Calculations on a molybdenum substitutional on calcium (Mo(Ca)) in C4A3 [I-43m, No. 217] (1/8 substitution) with DFT (r2SCAN) yield a lattice parameter a of 8.752 Å, an average distance from the dopant site to its 4 nearest neighbors of 2.185 Å and a change in average atomic volume of -1.442 %.
With PBEsol+U, we obtain for an iron substitutional on nickel (Fe(Ni)) in nickel difluoride [Cmmm, No. 65] (1/8 substitution) a total magnetic moment per cell of 2 μB and a largest local magnetic moment (spin contribution) of 3.687 μB.
Calculations on the (100) surface of SmRu2Si2 [I4/mmm] (4.2 Å film) with DFT (LDA) yield a magnetic moment per atom of 1.1 μB per atom.
With DFT (LDA), we obtain for neutral interstitial phosphorus (P(i)) in ordered AlP0.125As0.875 [R3, No. 146] (periodic cell with 64 atoms) (remark: doubtful) a total magnetic moment per cell of 0.004 μB and a largest local magnetic moment (spin contribution) of 0.001 μB.
With DFT (r2SCAN), we obtain for a VMnFeGa(110) slab [F-43m, No. 216] (d_slab = 6.0 Å) (remark: doubtful) an E_vac − EF of 4.5 eV.
Calculations on a lanthanum substitutional on calcium (La(Ca)) in Sr2CaTaO6 [P2_1/c, No. 14] (1/4 substitution) with vdW-DF-cx (remark: doubtful: it includes the strain energy of another functional's geometry) yield a substitution energy of -2.7 eV.
Calculations on a neutral chlorine vacancy (V(Cl)) in TcF2Cl2 [Cmmm, No. 65] (periodic cell with 30 atoms) with r2SCAN+rVV10 yield a mean outward NN displacement Δr around the defect of 0.254 Å and a largest displacement of a host atom of 0.495 Å.
Calculations on a neutral Zn vacancy (site 2 of 2) in Hf4CuZn3 [P4/mmm] (32-atom cell, from the pure elements) with SevenNet-0 (machine-learned potential) yield an energy of formation of 1.6 eV.
With hybrid DFT (HSE06), we obtain for an AgCu2Sn4(10-11) slab [R-3m, No. 166] (d_slab = 3.7 Å) a calculated bandgap energy of 0.0 eV.
Calculations on an aluminum substitutional on tin (Al(Sn)) in Co2Si-type Pd2Sn (1/8 substitution) with DFT (r2SCAN) yield a lattice parameter a of 5.700 Å, a b-axis lattice constant of 4.280 Å, a lattice parameter c of 8.121 Å, an average distance from the dopant site to its 10 nearest neighbors of 2.712 Å and a change in average atomic volume of -1.736 %.
With hybrid DFT (HSE06), we obtain for Cd substituting for Hg in Cu2HgGeSe2Te2 [C2] (1 in 4) an electronic density of states near the Fermi level (within about 0.4 eV) of 0.019 states/eV per atom.
Calculations on a Sr2YSbO6(11-20) slab [R-3, No. 148] (d_slab = 5.9 Å) with r2SCAN+D3(BJ)-ATM yield a surface energy of 1.4 J/m².